{"compound": "CF adsorbed on Ru(0001) precovered with 3.9 O per nm²", "system": "1.02 nm² cell", "method": "r²SCAN+rVV10//rev-vdW-DF2", "remark": "the same calculation in rev-vdW-DF2 missed its lab check on clean surfaces", "formation energy referenced to gas-phase CH₄, HF and H₂ [eV]": 1.81, "ΔΔE_ads vs. clean surface (positive = weaker binding) [eV]": 0.68}
{"compound": "GaMe3 adsorbed on α-cristobalite SiO2(101) with 4.9 Cl per nm²", "system": "coverage 0.61 per nm², intact", "method": "r²SCAN+rVV10", "remark": "at best metastable, as a reacted form is lower in r2SCAN+rVV10", "min. nonbonded d(Ga···Cl), Ga in adsorbate, Cl in surface [Å]": 3.01}
{"compound": "free-standing (101) slab of tetragonal (P42/nmc) Hf₀.₅Zr₀.₅O₂ with 5 cation layers", "system": "indexed on a 3.6 × 3.6 × 5.2 Å cell, Hf and Zr in alternate planes, with 1 × (3 O replaced by 2 N) on each face per 45 Å² cell", "method": "PBEsol on r²SCAN+rVV10 geometries", "remark": "not checked against measurements; the bare film is only metastable; it may have no barrier to the lower form; only metastable", "reaction energy per 3 O replaced by 2 N in the bare film, consuming NH₃ and releasing H₂O (negative if favorable) [eV]": 4.487}
{"compound": "monolayer MoS₂ with 11.5 O per nm² added", "system": "recoil ejection of SO2 from the surface, kick along the outward normal to the group SO2 as a whole, which has 2 S-O bonds to the surface and whose S lies 3.55 Å below the highest atom, 1.40 nm² cell at 0 K, one trajectory after a recoil of 2.747 eV", "method": "r²SCAN molecular dynamics", "remark": "may be off, as the trajectory didn't conserve energy well", "rise in potential energy 20.04 fs into the simulation [eV]": 1.02, "rise in potential energy 50.04 fs into the simulation [eV]": 1.96, "rise in potential energy 98.04 fs into the simulation [eV]": 1.88, "rise in potential energy 161.04 fs into the simulation [eV]": 1.68, "rise in potential energy 227.04 fs into the simulation [eV]": 1.81, "rise in potential energy 302.03 fs into the simulation [eV]": 2.09}
{"compound": "S-adsorbed Cu(100) (θ = 15.8 S/nm², initially adsorbate-free surface)", "system": "reaction H2S(g) → S(surface) + H2(g), 1.01 nm² cell", "method": "r²SCAN+rVV10", "remark": "this method missed its lab check; a rebuilt layer, which a real surface needn't reach", "mean ΔE_rxn from zero up to this coverage [eV]": -0.91}
{"compound": "β-Ga2O3", "space_group": "C2/m", "system": "Zr on Ga's site next to a vacancy of Ga, on the Ga site with 4 O neighbours at a mean 1.84 Å and the Ga site with 4 O neighbours at a mean 1.84 Å, net spin 2 μB at charge +2 and 1 μB at charge +1", "method": "r²SCAN", "remark": "the same atoms are lower as another defect; one charge is never the lowest (negative U); the spin is unsure; the pair isn't bound at some charges; one vibration describes it poorly; the host also self-traps holes; from an extrapolated curve; such barriers missed their lab check, and real ones can be far lower", "classical hole-capture energy barrier from the crossing of the configuration-coordinate curves, initial charge +1 [eV]": 0.23, "Marcus barrier for hole capture in charge state +1 [eV]": 0.27}
{"compound": "the gas-phase dissociation Ru(CO)4(py)⁻ (in loosely held pieces) → Ru(CO)4⁻ + pyridine", "system": "py: pyridine", "method": "ωB97M-V//ωB97X-D3(BJ)", "remark": "not checked against measurements", "D(0 K) [eV]": 0.33}
{"compound": "clean InP(110)", "system": "Cl atom (bonded to Mo; Cl-Mo 2.42 Å) of intact adsorbed MoO2Cl2, coverage 0.68 per nm²", "method": "PBEsol ΔSCF on r²SCAN+rVV10 geometries", "remark": "its lab check passed, but had no case like this; less sure, as electrons probably drifted into a level that the hole pulls down", "Cl 2p3/2 binding energy (referenced to the vacuum level of the adsorbate-free surface, calibrated to one measured line) [eV]": 203.11}
{"compound": "Y:HfO₂ in the antipolar Pbca phase, 6.25 cation% Y, with compensating V_O on 1.56% of O sites", "system": "clamped to the polar phase's (001) plane at +2% biaxial strain, in its own lowest orientation, one quasi-random Hf30Y2O63 cell", "method": "r²SCAN+rVV10", "remark": "not checked against measurements", "ΔE relative to the polar Pca2_1 film [meV per formula unit]": -23.9}
{"compound": "alpha-Al2O3", "space_group": "R-3c", "system": "Cl on O's site next to Zr on Al's site, charge 0, spin 1, about C1 symmetry, nucleus: Al with 6 O at 1.82 to 2.00 Å, 3.72 Å from the atom with the most spin", "method": "DD-PBE0 on HSE06 geometries", "remark": "the ground state is unsure; the isotropic part lacks core polarization", "²⁷Al Fermi contact coupling A_iso [MHz]": 9.91, "²⁷Al anisotropic hyperfine constant b (A∥ = a + 2b) [MHz]": 0.57}
{"compound": "AlH(CH3) adsorbed on Al-terminated RuAl(100) precovered with 1.9 PF3 per nm²", "system": "1.07 nm² cell", "method": "RPBE//rev-vdW-DF2", "remark": "the same calculation in rev-vdW-DF2 missed its lab check on clean surfaces", "ΔE_form with Al(s) and CH₄(g) as reference states [eV]": 0.26, "ΔΔE_ads vs. clean surface (positive = weaker binding) [eV]": -0.28}
{"compound": "AlN (aluminum nitride)", "space_group": "F-43m", "system": "in tension along [111], other stresses relaxed", "method": "r²SCAN", "lateral strain ε_lat parallel to [1-10] at 15% axial extension [%]": -0.8, "lateral strain ε_lat parallel to [1-10] at 16.2% axial extension [%]": -0.8, "lateral strain ε_lat parallel to [1-10] at 17.5% axial extension [%]": -0.7}
{"compound": "unmodified platinum (111)", "system": "ordered monolayer of the thiol C2H6S (R-SH → RS* + ½ H2, R = ethyl), 4.28 molecules per nm², 2 per cell", "method": "rev-vdW-DF2", "remark": "this kind of calculation missed its lab check", "height of the monolayer's topmost atom above that of the uncoated surface, excluding hydrogen atoms [Å]": 3.9}
{"compound": "Ti(0001) (clean surface)", "system": "C atom (in CO; bonded to O, and to 3 Ti of the surface) of reacted Mo(CO)6 (split into C4MoO4 (on Ti), C (on Ti), O (on Ti) and CO (on Ti)), coverage 0.84 per nm²", "method": "r²SCAN ΔSCF on r²SCAN+rVV10 geometries", "remark": "not checked against measurements; other products may be lower", "C 1s core-level shift (work function of the adsorbate-free surface added) with respect to C bound to O and Mo in gaseous molybdenum hexacarbonyl [eV]": -5.22, "initial-state part of the C 1s shift (relative to C bonded to O and Mo in gaseous hexacarbonylmolybdenum, after adding the adsorbate-free surface's work function) [eV]": -1.66, "final-state (screening) part of the C 1s shift (relative to C bonded to O and Mo in gaseous hexacarbonylmolybdenum, after adding the adsorbate-free surface's work function) [eV]": -3.56}
{"compound": "clean monoclinic HfO₂(-111) slab", "system": "F atom (bonded to 3 Hf of the surface) of reacted ClF3 (split into ClF (on O) and 2 × F (on Hf)), coverage 0.76 per nm²", "method": "r²SCAN ΔSCF on r²SCAN+rVV10 geometries", "remark": "not checked against measurements; other products may be lower", "E_B(F 1s) minus mean E_B of the 3 F bonded to Cl in gaseous ClF₃ [eV]": -2.40, "initial-state effect on the fluorine 1s binding-energy shift with respect to F bound to Cl in gas-phase ClF₃, an average over 3 such atoms [eV]": -1.11, "ΔE_FS(F 1s) relative to the mean over 3 F atoms bonded to Cl in gaseous ClF₃ [eV]": -1.29}
{"compound": "amorphous In-Ga-Zn oxide (In:Ga:Zn = 3:1:1)", "system": "Ga atom (bonded to 4 O; to 6 O without the defect; 2.65 Å from the defect) at interstitial H (charge -1; as a hydroxyl; nearest metals Ga at 2.5 Å, In at 2.6 Å, In at 2.6 Å, Ga at 2.6 Å and In at 3.1 Å)", "method": "HSE06 on r²SCAN geometries", "remark": "such values missed their lab check; a learned potential made the glass; metals trap two of the electrons, and in HSE06 such forms are almost never as stable as charge +1", "⁷¹Ga quadrupole coupling constant (C_Q) [MHz]": -8.6}